{"compound": "SrSnP (strontium tin phosphide)", "system": "film with its surfaces parallel to the (100) planes, around 9 Å in thickness, indices relative to the ordered structure's axes, outermost Sn exchanged for Ga", "method": "DFT (PBEsol)", "mean density of states in a window of roughly ±0.2 eV centred on EF [states/eV per atom]": 0.257}
{"compound": "hcp Sr", "space_group": "P6₃/mmc", "system": "(101̄0) facet, film 14.5 angstroms in thickness", "method": "DFT (PBEsol)", "mean density of states in a window of roughly ±0.2 eV centred on EF [states/eV per atom]": 1.415}
{"compound": "B2 NiAl", "space_group": "Pm-3m", "system": "(110) surface, 8.2 Å film", "method": "DFT (PBE)", "mean density of states in a window of roughly ±0.2 eV centred on EF [states/eV per atom]": 0.538}
{"compound": "rock-salt LaSe", "space_group": "Fm-3m", "system": "(110) surface, 12.7 Å film", "method": "DFT-LDA", "mean density of states in a window of roughly ±0.2 eV centred on EF [states/eV per atom]": 0.531}